First-principles data

Crystal	Symmetry	Case	Functional	Remark	Result	expt.
CoNiCu2	P4/mmm	-	DFT-r2SCAN	-	electronic density of states near the Fermi level (within about 0.4 eV) 0.806 states/eV per atom; spin polarisation of the electronic states near the Fermi level -65.40 %; maximum zone-centre vibrational frequency of the computational cell 286.0 cm^-1; largest local spin magnetic moment μ_spin 2.086 μ_B	-
PtRh2Hf	P4/mmm	-	SCAN	-	calculated band gap 0.0 eV	-
ZnCdMg2SeS3	Cm	-	DFT-r2SCAN	-	calculated band gap 2.7 eV	-
SnZrO4	Cmmm	2 GPa	rigid-ion Morse (force field)	-	cell volume per atom 12 Å^3/atom	-
SrRhP	P-6m2	-	LAK	-	E_form -1.0 eV/atom	-
ordered Sn0.25Si0.75	Cmcm	-1.5% isotropic strain within the (100) plane	WC	-	calculated band gap 0.0 eV	-
Nb2InLuO8	Cm	-	r2SCAN+D3(BJ)-ATM	-	direction-averaged optical dielectric constant 4.124; long-wavelength index of refraction (isotropic average) 2.031	-
PbSnSrTe3	Imm2	using the CaSnPbTe3 cell parameters	DFT-PBEsol	doubtful	static dielectric constant ε0 72	-
ScC3O6H3	R3m	-	HSE06+BSE	-	electron–hole binding energy of the lowest direct excitonic state 1.455 eV; E_opt (first bright exciton) 4.580 eV; index of refraction at 589 nm (excitons included) 1.939	-
Cu2Pd	Fd-3m	-	LDA+SOC	-	electronic density of states near the Fermi level (within about 0.2 eV) 0.342 states/eV per atom	-
ordered InP0.75Sb0.25	I-42m	-	PET-OMat-S (machine-learned potential)	-	GH 28.24 GPa; VRH-averaged elastic modulus E 71.55 GPa; C11 76.81 GPa; C12 38.77 GPa; C13 38.75 GPa; C33 74.03 GPa	-
GeSiC	Imm2	-1.5% axial strain in the [100] direction	GFN1-xTB (tight binding)	-	lowest optical-branch frequency at the BZ center (negative for an imaginary mode) 91.70 cm^-1	-
Cd5ZnTe6	R3	-	DFT-r2SCAN	without LO-TO splitting	highest phonon wavenumber at q = 0 (without LO–TO splitting) 161 cm^-1	-
ZnHfN2	I-42d	+1.6% biaxial strain in the (001) plane	DFT-r2SCAN	-	cell volume per atom 14 Å^3/atom	-
AlIrHfSr	F-43m	-	DFT-HSE06	-	absorption edge at α = 10 μm⁻¹ 1.893 eV; power reflection coefficient at 589 nm 57.65 %; n(589 nm) 6.496; optical constant k at λ = 589 nm 2.273; n(193 nm) 1.482; optical constant k at λ = 193 nm 2.377	-
ZnAuCsTe2	Cmme	-	DFT-HSE06	-	lowest optical-branch frequency at the BZ center (negative for an imaginary mode) 29.83 cm^-1	-
Cd3ZnSTe3	P3m1	-	DFT (LDA)	without LO-TO splitting	highest phonon wavenumber at q = 0 (without LO–TO splitting) 281 cm^-1	-
Sr2Ag2LiNaS4	Cm	-	HISS+SOC	-	calculated band gap 3.1 eV	-
SiGe5P8	Cc	-	rev-vdW-DF2	doubtful: it includes the strain energy of another functional's geometry	ΔE_mix vs. P31c Si3P4 and P31c Ge3P4 2.081 meV atom⁻¹	-
Ca2Rb2H4ClF	I4/mmm	-	DFT-r2SCAN	-	orientationally averaged effective hole mass (harmonic average) 0.891 m_e	-
ordered SrMg0.5Zn0.5	P4/mmm	applied [100]–[001] shear of +3.38%	PET-OMat-S (machine-learned potential)	-	lowest optical-branch frequency at the BZ center (negative for an imaginary mode) 71.86 cm^-1	-
Au2CuAsS4	I-42m	-	DFT-HSE06	-	E_form 0.0 eV/atom	-
Ba3MoO6	R-3	-	GW (G0W0 from HSE06)	-	calculated band gap 4.3 eV	-
15R-carborundum	R3m	+0.8% isotropic strain within the (11-20) plane	DFT-HSE06	-	calculated direct band gap 4.226 eV; energy relative to the unstrained structure 2.369 meV atom⁻¹; mean biaxial stress (tension positive) 4.566 GPa	unstrained SiC (cubic, F-43m): smallest direct gap = 6.0 eV (300 K)